Simulation summary

Q: What does r2SCAN+rVV10 give for the reaction O-[C3H9Si]* + AlEt3 → O-AlEt2* + [C3H9Si]Et (AlEt3 = triethylaluminium) at a full inhibitor layer of (dimethylamino)trimethylsilane (bound by SiMe3(NMe2) + H* → SiC3H9* + C2H7N; 2.8 per nm²), less one molecule per cell, on amorphous SiO₂ with 4.1 OH/nm² (in-plane cell area 1.45 nm²) (remark: one patch of a glass that a learned potential made; the slab has a lower form)?
A: The transition-state Si–C distance (reacting atoms) is 2.27 Å, the transition-state Al–O distance (reacting atoms) is 1.93 Å, the transition-state Si–O distance (reacting atoms) is 1.94 Å and the transition-state Al–C distance (reacting atoms) is 2.24 Å.

Q: What does r2SCAN+rVV10 give for the reaction O-[C5H13O2Si]* + Hf(MeCp)2Me(OMe) → O-Hf(MeCp)2(OMe)* + [C5H13O2Si]Me* (Hf(MeCp)2Me(OMe) = methoxo(methyl)bis(methylcyclopentadienyl)hafnium) at a full inhibitor layer of trimethoxy(propyl)silane (bound by Si(nPr)(OMe)3 + H* → SiC5H13O2* + CH4O; 2.5 per nm²), less one molecule per cell, on amorphous HfO₂ with 6.7 OH/nm² (in-plane cell area 1.19 nm²) (remark: a spectator ligand has slipped on or left its metal; an unconfirmed saddle; one patch of a glass that a learned potential made)?
A: The transition-state Si–C distance (reacting atoms) is 2.49 Å, the transition-state Hf–O distance (reacting atoms) is 2.29 Å, the transition-state Si–O distance (reacting atoms) is 1.75 Å and the transition-state Hf–C distance (reacting atoms) is 2.36 Å.

Q: What does r2SCAN+rVV10 give for the reaction O-[C4H12NSi]* + Ru(EtCp)2 → O-Ru(EtCp)* + [C4H12NSi]EtCp* (Ru(EtCp)2 = bis(ethylcyclopentadienyl)ruthenium) at a full inhibitor layer of bis(dimethylamino)dimethylsilane (bound by SiMe2(NMe2)2 + H* → SiC4H12N* + C2H7N; 2.0 per nm²) on amorphous TiO₂ with 4.1 OH/nm² (in-plane cell area 1.46 nm²) (remark: one patch of a glass that a learned potential made)?
A: The transition-state Si–C distance (reacting atoms) is 1.96 Å, the transition-state Ru–O distance (reacting atoms) is 2.18 Å, the transition-state Si–O distance (reacting atoms) is 2.17 Å, the transition-state Ru···C separation, minimum of 5 reacting pairs is 2.13 Å and the longest reacting Ru–C bond distance in the transition-state structure, of 5 is 2.73 Å.